Simulation summary

Formula; System; Functional; Remark; Result
CC(O)CHC(CF2)O* on Al/Cu-terminated θ-CuAl2(101); -; rev-vdW-DF2; -; "Bader charge on the adsorbate (net) -3.72 e; ΔΦ (after minus before adsorption) at one adsorbate per 1.41 nm² 0.32 eV; highest harmonic vibrational frequency of the adsorbate 3096 cm⁻¹"
SiH3 on Si-terminated NbSi2(10-12) with 13.7 preadsorbed Si atoms per nm²; supercell area of 1.53 nm²; rev-vdW-DF2; the layer has a lower arrangement that the search missed; "Bader charge on the adsorbate (net) 0.09 e; Δφ on adsorption -0.13 eV; highest harmonic vibrational frequency of the adsorbate 2156 cm⁻¹"
NO on Ru(0001) with 1.3 hfac nm⁻² preadsorbed; 1.59 nm² cell, hfac: hexafluoroacetylacetonate; rev-vdW-DF2; -; "Bader charge on the adsorbate (net) -0.65 e; Δφ on adsorption 0.15 eV; highest harmonic vibrational frequency of the adsorbate 1398 cm⁻¹"
Cl-precovered (8.0 atoms/nm²) Si termination of tetragonal WSi2(112) with one I adatom added; supercell area of 1.24 nm²; rev-vdW-DF2; "the surface itself rearranges; the layer rearranges into a higher form than its reference, and a lower one may exist; the layer has a lower arrangement that the search missed; may include a further rebuilding of the surface"; "Bader charge on the adsorbate (net) -0.27 e; Δφ on adsorption -0.19 eV; highest harmonic vibrational frequency of the adsorbate 139 cm⁻¹"
SiI2OC(CH3)(CHC(CH3)(O)) on the Co/Si-terminated CoSi2(110) surface; -; rev-vdW-DF2; -; "Bader charge on the adsorbate (net) -1.44 e; ΔΦ (after minus before adsorption) at one adsorbate per 1.62 nm² -0.15 eV; highest harmonic vibrational frequency of the adsorbate 3045 cm⁻¹"
CH2CH2OH adsorbed on Mo(110) with an Cl precoverage of 8.9 nm⁻²; supercell area of 1.12 nm²; rev-vdW-DF2; the layer rearranges into a higher form than its reference, and a lower one may exist; "Bader charge on the adsorbate (net) -0.37 e; Δφ on adsorption -0.08 eV; highest harmonic vibrational frequency of the adsorbate 3106 cm⁻¹"
Si2Cl6 adsorbed on Si-terminated PtSi(011) (axes b < a < c) carrying 5.7 preadsorbed Cl per nm²; supercell area of 1.58 nm²; rev-vdW-DF2; the surface itself rearranges; "Bader charge on the adsorbate (net) 0.00 e; Δφ on adsorption 0.01 eV; highest harmonic vibrational frequency of the adsorbate 594 cm⁻¹"
WF6 on rutile GeO2(110) with a fluorinated surface of 5.6 terminal and 5.6 bridging F per nm²; adsorbed without dissociation, 0.93/nm²; r2SCAN+rVV10; -; "Bader charge on the adsorbate (net, positive for electron loss) 0.00 e; change in vacuum level on adsorption -0.10 eV"
AlH(CH3)2 adsorbate on a NiAl(110) slab with Al/Ni termination and 3.7 preadsorbed C5H5 per nm²; supercell area of 1.64 nm²; rev-vdW-DF2; the layer rearranges into a higher form than its reference, and a lower one may exist; "Bader charge on the adsorbate (net) 0.15 e; Δφ on adsorption 0.24 eV; highest harmonic vibrational frequency of the adsorbate 3021 cm⁻¹"
Zr(NEtMe)4 adsorbed on GaN(0001), with NH2 on three in four of the top Ga atoms and NH3 on the rest; adsorbed without dissociation, 0.95/nm²; r2SCAN+rVV10; the slab has an unscreened polarization field; "Bader charge on the adsorbate (net, positive for electron loss) -0.01 e; change in vacuum level on adsorption -0.13 eV"
CH3OH adsorbed on Ir(111) with an O precoverage of 9.7 nm⁻²; supercell area of 1.03 nm²; rev-vdW-DF2; "the layer rearranges into a higher form than its reference, and a lower one may exist; the search may have missed a lower arrangement of the layer"; "Bader charge on the adsorbate (net) 0.15 e; Δφ on adsorption -0.96 eV; highest harmonic vibrational frequency of the adsorbate 3484 cm⁻¹"
RuCp2 adsorbed on bare Si0.5Ge0.5(100), with buckled dimers (p(2×2)); adsorbed without dissociation, 0.82/nm²; r2SCAN+rVV10; "partly dissociated, with a bond stretched by over 18%; one random arrangement of the alloy; some Bader basins are ill defined"; Bader charge on the adsorbate (net, positive for electron loss) -0.91 e
CH2 adsorbed on Si-terminated MnP-type RhSi(011) (axes b < a < c) precovered with 8.8 CH3 per nm²; supercell area of 1.58 nm²; rev-vdW-DF2; "the layer has a lower arrangement that the search missed; the search may have missed a lower arrangement of the layer"; "Bader charge on the adsorbate (net) -0.26 e; Δφ on adsorption -0.06 eV; highest harmonic vibrational frequency of the adsorbate 3082 cm⁻¹"
SiFCH3 adsorbed at the Si-terminated ZrSi2(021) surface, indexed with c < a < b; -; rev-vdW-DF2; -; "Bader charge on the adsorbate (net) 0.02 e; ΔΦ (after minus before adsorption) at one adsorbate per 0.92 nm² -0.29 eV; highest harmonic vibrational frequency of the adsorbate 3025 cm⁻¹"
CoCp(CO)2 adsorbed on α-cristobalite SiO2(101) with 4.9 Si-CH3 per nm²; coverage 0.61 per nm², intact; r2SCAN+rVV10; -; "Bader charge on the adsorbate (net, positive for electron loss) 0.02 e; change in vacuum level on adsorption 0.30 eV"
Al(CH3)2Cl adsorbed on Al/Sc-terminated Al3Sc(111) precovered with 8.6 Cl per nm²; 1.16 nm² cell; rev-vdW-DF2; an adsorbed state may be short-lived; "Bader charge on the adsorbate (net) 0.01 e; Δφ on adsorption 0.06 eV; highest harmonic vibrational frequency of the adsorbate 3023 cm⁻¹"